Calculated properties

Within r2SCAN, PtPdIr2Si4 (space group Pm) is found to have a theoretical band gap of 0.00 eV.

Within PET-OMat-S (machine-learned potential), Ti3In2Ga3 (space group P-6m2) is found to have an energy of formation of -0.19 eV/atom.